Calculated properties

formula; space group; case; functional; remark; result; experimental value
tetragonal PdBa2O4; I4/mmm, No. 139; -; DFT-r2SCAN; -; "elongation of the equilibrium shape 1; flatness of the equilibrium shape 1.567; share of the equilibrium shape on its main form of face 47 %; mean surface energy of the equilibrium shape 0.64 J/m²; formation energy of a 5 nm particle -1.886 eV per atom; sphericity of the equilibrium shape 0.83"; -
tetragonal Ti2As; I4/mmm, No. 139; -; DFT-r2SCAN; -; "shear modulus 66 GPa; Young's modulus 172 GPa"; -
M-fergusonite lutetium niobate; -; point defect Ca_i; r2SCAN, against HSE06's band edges; -; "defect's donor level, below the conduction-band bottom 0.84 eV; defect's deepest level, from the nearer band edge 1.34 eV"; -
Sc6MnSb2; P-62m; -; DFT-r2SCAN; -; formation energy -0.65 eV per atom; -
rhombohedral Bi3AsTe3S3; R3m, No. 160; -; r2SCAN+rVV10; -; net magnetic moment 0.00 μB per atom; -
Mg26NiSe27; Fm-3m; -; B3LYP; -; volume 21.0 Å³ per atom; -
trigonal Ta4Sr5O15; P-3m1, No. 164; -; DFT-HSE06; -; "bulk modulus in HSE06 135 GPa; shear modulus in HSE06 57 GPa; Young's modulus in HSE06 150 GPa"; -
Sc2FeIr5B2; P4/mbm; (101) surface; DFT-r2SCAN; -; work function 3.87 eV; -
monoclinic Hg2MgTe3; Cc, No. 9; -; DFT-HSE06; -; calculated band gap 0.99 eV; -
Sm4O4Se3; Amm2; -; r2SCAN+rVV10; -; "density 7.15 g/cm³; energy above competing phases -17 meV/atom"; Sm4O4Se3 (phase not stated): density = 7.08 g/cm³ (directly measured density)
orthorhombic zinc silicon nitride; Pna21, No. 33; -; HSE06+D3; -; net magnetic moment 0.00 μB per atom; -
tetragonal SnGa2Te; I-42d, No. 122; -; r2SCAN+rVV10; -; calculated band gap 0.35 eV; -
tetragonal HgPm2Se; P4/mmm, No. 123; -; DFT-r2SCAN; 4f moments left out; net magnetic moment 0.00 μB per atom; -
MgIn2N2; R-3m; -; DFT-r2SCAN; -; "density 6.45 g/cm³; energy above competing phases 14 meV/atom; cohesive energy 3.56 eV/atom"; -
HgCd2; I4/mmm; (100) surface; r2SCAN+rVV10; -; surface energy 0.70 J/m²; -
monoclinic GeC6P2H18Cl4; P21/c, No. 14; -; r2SCAN+rVV10; -; net magnetic moment 0.00 μB per atom; -
Cd2SeO5; C2/c; -; DFT-HSE06; -; "calculated least direct gap 1.79 eV; calculated band gap with spin-orbit coupling 1.79 eV"; -
cubic Au3Ho3Sb4; I-43d, No. 220; -; DFT-r2SCAN; -; volume 24.0 Å³ per atom; -
BaTa6O16; Amm2; -; DFT-r2SCAN; -; formation energy -3.16 eV per atom; -
orthorhombic Nb3TiC4; Cmmm, No. 65; (201) surface; RPA, on RPBE's structures; -; adsorption energy of CO in the RPA -0.49 eV; -
orthorhombic AlErGeO5; Pbam, No. 55; -; DFT-r2SCAN; -; formation energy -3.04 eV per atom; -
tetragonal CdLi2SiTe4; I-42m, No. 121; -; r2SCAN+rVV10; -; "density 4.59 g/cm³; energy above competing phases 11 meV/atom; cohesive energy 3.01 eV/atom"; -
cubic Hf2Sm2O7; Fd-3m, No. 227; -; DFT-r2SCAN; -; formation energy -3.85 eV per atom; -
orthorhombic CBTSe; Ama2, No. 40; -; DFT-r2SCAN; -; formation energy -0.88 eV per atom; -